Calculated properties

Sn₂SiGeO₈ (Pmmm, no. 47), under uniaxial strain of +1% in the [100] direction
functional: r²SCAN+D3(BJ)
hole mass (harmonic mean over directions): 1.722 m_e

Y₂GaAlO₆ (R3, no. 146)
functional: GGA-PBEsol
remark: doubtful
hole mass (harmonic mean over directions): 1.084 m_e

Zn₂SnGeO₆ (R3, no. 146)
functional: RPBE
hole mass (harmonic mean over directions): 2.463 m_e

BeCd₃S₂Se₂ (P3m1, no. 156)
functional: revPBE
hole mass (harmonic mean over directions): 0.381 m_e

BaPbTi₂O₆ (I4mm, no. 107), +1.6% (001) biaxial strain
functional: GGA-PBEsol
remark: doubtful
hole mass (harmonic mean over directions): 0.941 m_e

calcite-type cadmium(II) carbonate, biaxially strained by +4.5% in the (0001) plane, cell otherwise fixed
functional: GGA-PBEsol
hole mass (harmonic mean over directions): 1.869 m_e
energy relative to the unstrained cell: 35.36 meV/atom
mean in-plane stress, positive in tension: 10.22 GPa

W₂SSe₃ (P3m1, no. 156), under uniaxial strain of -1% in the [11̄00] direction
functional: r²SCAN
hole mass (harmonic mean over directions): 0.755 m_e

SnGeSi₂O₈ (Cmm2, no. 35), biaxially strained by -3% in the (001) plane, cell otherwise fixed
functional: optB86b-vdW
hole mass (harmonic mean over directions): 1.306 m_e

SnSiO₄ (P2₁/c, no. 14), under uniaxial strain of +1% in the [100] direction
functional: TPSS
hole mass (harmonic mean over directions): 1.427 m_e
energy relative to the unstrained cell: 0.670 meV/atom
uniaxial stress, positive in tension: 2.435 GPa

Ba2HfZrO6 (P4/mmm)
functional: GGA-PBEsol
remark: doubtful
hole mass (harmonic mean over directions): 1.208 m_e

TeTiO₄ (Cmmm, no. 65)
functional: r²SCAN+rVV10
hole mass (harmonic mean over directions): 1.654 m_e

La₂YLuO₆ (P3m1, no. 156), under uniaxial strain of +1% in the [0001] direction
functional: AM05
hole mass (harmonic mean over directions): 1.108 m_e

columbite titania, under uniaxial strain of -0.8% in the [001] direction
functional: optB88-vdW
hole mass (harmonic mean over directions): 1.158 m_e
energy relative to the unstrained cell: 0.550 meV/atom
uniaxial stress, positive in tension: -2.115 GPa
measured: unstrained TiO2 (anatase, I41/amd): hole mass = 0.8 m_e

Sn₂ZrGeS₄Se₄ (C2, no. 5)
functional: GGA-PBEsol
hole mass (harmonic mean over directions): 0.929 m_e

Ti₂SnO₆ (C222, no. 21)
functional: PBE+U
remark: doubtful
hole mass (harmonic mean over directions): 2.857 m_e

ZnSc₂GeO₆ (P6̄m2, no. 187)
functional: DFT-LDA
hole mass (harmonic mean over directions): 1.034 m_e

AlB7N8 (Cm)
functional: vdW-DF-C09
remark: doubtful
hole mass (harmonic mean over directions): 1.071 m_e

spinel cadmium thioindate
functional: SCAN
hole mass (harmonic mean over directions): 0.960 m_e
measured: hole mass = 0.3 m_e

LiBiO3 (R-3)
functional: GGA-PBEsol
hole mass (harmonic mean over directions): 2.900 m_e

MgGeN2 (R-3m)
functional: vdW-DF-C09
hole mass (harmonic mean over directions): 0.679 m_e
shear modulus (Hill average): 155.7 GPa
Young's modulus (Hill average): 364.5 GPa
elastic constant C11: 439.2 GPa
elastic constant C12: 98.58 GPa

CaB2PtO6 (R-3), +0.5% biaxial strain in the (10-10) plane
functional: GGA-PBE
remark: doubtful
hole mass (harmonic mean over directions): 2.337 m_e

Hf₂SnO₆ (P3̄m1, no. 164)
functional: GGA-PBE
hole mass (harmonic mean over directions): 0.977 m_e

LiGaC (F4̄3m, no. 216)
functional: GGA-PBEsol
hole mass (harmonic mean over directions): 0.262 m_e
shear modulus (Hill average): 122.4 GPa
Young's modulus (Hill average): 279.9 GPa
elastic constant C11: 331.3 GPa
elastic constant C12: 30.43 GPa
elastic constant C44: 106.7 GPa

gallium(II) telluride (GaTe), 2D sheet
functional: GGA-PBE
hole mass (harmonic mean over directions): 2.021 m_e

TaVO₅ (Pmc2₁, no. 26), with the lattice vectors of TaNbO₅
functional: GGA-PBEsol
remark: doubtful
hole mass (harmonic mean over directions): 4.736 m_e

lead zirconate titanate 50/50 (Pb₂ZrTiO₆) (P4/mmm, no. 123), at 6 GPa
functional: GGA-PBE
hole mass (harmonic mean over directions): 0.451 m_e

La₂LuAl₃O₉ (Cmmm, no. 65), at 1.5 GPa
functional: GGA-PBE
hole mass (harmonic mean over directions): 0.868 m_e

Sc₂AsPO₈ (I4̄m2, no. 119)
functional: GGA-PBEsol
hole mass (harmonic mean over directions): 3.052 m_e

Ge2SbScTe5 (P3m1)
functional: rev-vdW-DF2
hole mass (harmonic mean over directions): 0.122 m_e

Si₅GeN₈ (Pm, no. 6), under uniaxial strain of -1.2% in the [010] direction
functional: GGA-PBEsol
hole mass (harmonic mean over directions): 1.150 m_e
energy relative to the unstrained cell: 2.377 meV/atom
uniaxial stress, positive in tension: -5.797 GPa

GeBi4Te7 (P-3m1), +3% biaxial strain in the (0001) plane, other dimensions held
functional: DFT-LDA
hole mass (harmonic mean over directions): 0.128 m_e

ScYN₂ (P3m1, no. 156)
functional: revPBE
hole mass (harmonic mean over directions): 0.489 m_e